Calculated properties

Compound	Space group	Case	lab value	Method	Remark	Result
InGa₂YSc₂N₆	Amm2, #38	-	-	GW (G0W0 from r2SCAN)	-	calculated band gap 0.75 eV
BaSrCdPBi	Cmc2₁, #36	-	-	PBEsol	-	B0 37 GPa
YSc₃Rh₄Te₄	P4̄3m, #215	-	-	MACE-MPA-0+D3(BJ) (machine-learned potential)	-	VRH shear modulus G 52.63 GPa; Young's modulus E in the Hill approximation 139.7 GPa; highest phonon frequency at q = 0 for the cell used in the calculation 213.8 cm-1; mixing energy relative to ScRhTe and YRhTe in the F4̄3m structure 7.208 meV atom⁻¹; ν (Hill average) 0.327; polycrystalline P-wave velocity 5.168 km/s
KRhTe₂	R3m, #160	(112̄0) slab, 8.2 Å film	-	HSE06	-	valence band maximum below the vacuum level 3.87 eV
CrRh₂Te₄	C2/m, #12	(110) slab, 7.5 Å film	-	r²SCAN	-	near-Fermi-level density of states (DOS, window half-width ≈ 0.2 eV) 0.341 states/eV per atom; spin polarisation near the Fermi level 52.97 %; largest local magnetic moment (spin contribution) 3.659 μ_B
BaTiO3	P21/m	-	BaTiO3 (P4mm): band gap = 3.3 eV (n-type)	GW (G0W0 from r2SCAN)	-	calculated band gap 5.70 eV
Nb₂MoSe₆	P1̄, #2	neutral Nbᵢ, 36-atom cell	-	rVV10	-	near-Fermi-level density of states (DOS, window half-width ≈ 0.4 eV) 0.406 states/eV per atom
Fe₂IrAl₃	P4/mmm, #123	-	-	PET-OMat-S (machine-learned potential)	-	average volume per atom 12.5 Å^3/atom
ZrIrAs	Imm2, #44	neutral Asᵢ, 24-atom cell, from the pure elements	-	PBEsol	-	formation enthalpy 2.76 eV
ScGeNbO₆	P4₂nm, #102	-	-	PBEsol	-	B0 208 GPa
LaPt₄CuGa₂	R3̄m, #166	(112̄0) slab, 8.5 Å film	-	PBEsol	-	E_surf 1.45 J/m^2
In2NP	P3m1	Sn substituting for P (site 3 of 4), 25% Sn	-	r²SCAN	doubtful	total spin moment ms of the cell 0.181 μ_B; largest local magnetic moment (spin contribution) 0.065 μ_B
SrPtTeO₆	P312, #149	-	-	HISS	-	electron effective mass m* 2.64 m₀
Ti₄NbAl₅	Cm, #8	Pb_Al (next to 6 Al, 2 Nb and 4 Ti), 1 in 15	-	r²SCAN	-	unit-cell parameter a 17.49 Å; b-axis length 2.930 Å; c-axis length 6.750 Å; average bond length at the dopant site (12 nearest neighbors) 2.951 Å; relative change in volume per atom 2.184 %
Cd₂Zn₃Te₅	R3m, #160	-	Cd0.4Zn0.6Te (alloy, zinc blende, F-43m): optical gap = 1.7 eV (film, direct; thermally evaporated, annealed at 400 C in Ar, UV-VIS-NIR spectroscopy)	DD-PBE0+SOC	-	calculated widest gap in the density of states around EF 1.246 eV; calculated ε(lowest unoccupied) − ε(highest occupied) 1.246 eV
OsBiSe	P2₁/c, #14	(010) slab, 9.6 Å film	-	HISS	-	work function 4.58 eV